Simulation summary

1. Ag1 Mg1 S4 Zn2 in Ama2: PET-OMat-S (machine-learned potential) (remark: without LO-TO splitting) highest zone-center phonon 337 cm-1
2. Ag1 Au2 Ta3 Zn6 in Cmmm: rMS-RPBEl volume 16 Å³/atom
3. ordered Be₂Hf₀.₂₅Zr₀.₇₅ in Fmmm: PET-MAD-S 1.6 (machine-learned potential) volume 14 Å³/atom
4. Mg1 Pb3 S4 in C2/m, +2% biaxial strain in the (001) plane: DFT-PBEsol electron effective mass 0.25 m_e
5. delafossite copper aluminum oxide in R-3m, -2% uniaxial strain along [0001]: DFT-r2SCAN energy relative to the unstrained cell 7.467 meV/atom, uniaxial stress, positive in tension -11.76 GPa
6. Bi1 K1 O6 Zr2 in R3: DFT-PBEsol onset of strong absorption (10 per μm) 3.801 eV, reflectance at 589 nm 17.47 %, refractive index at 589 nm 2.437, extinction coefficient at 589 nm 0.000, refractive index at 193 nm 1.868, extinction coefficient at 193 nm 1.923
7. Ge6Si5C5 in Cm, at 4 GPa: DFT-PBEsol volume 14 Å³/atom
8. CH4N2S in P21212, at 0.5 GPa: DFT (LDA) (remark: doubtful) hole mass (harmonic mean over directions) 1.491 m_e
9. HfZrTi2Mn2Ru2 in P-4m2: SevenNet-l3i5 (machine-learned potential) lowest optical phonon at the zone centre (negative if imaginary) 77.66 cm⁻¹
10. cadmium zirconate in R-3c: MACE-MPA-0 (machine-learned potential) volume 13 Å³/atom
11. Ag3 P11 in Cm, -4.5% biaxial strain in the (001) plane: DFT-r2SCAN lattice constant a 12.44 Å, lattice constant b 7.233 Å, lattice constant c 6.757 Å, density 4.062 g/cm³, mean distance to the nearest neighbour 2.229 Å, shortest distance from Ag to its first shell of neighbours 2.444 Å [observed: unstrained Ag3 P11 (monoclinic, Cm): density = 3.88 g/cm³ (X-ray density, X-ray diffraction)]
12. As1 C2 Sn1 Ta4 in P-6m2, +0.8% biaxial strain in the (0001) plane: DFT-PBEsol density of states within about 0.2 eV of the Fermi level 0.403 states/eV per atom, energy relative to the unstrained cell 1.383 meV/atom, mean in-plane stress, positive in tension 1.629 GPa